Computed values

Task: estimate the PBEsol result for Ti4C3N (R-3m).
Answer: volume 10 Å³ per atom

Task: estimate the PBEsol result for W6Ag (Fmmm) (+0.8% biaxial strain in the (100) plane).
Answer: volume 16 Å³ per atom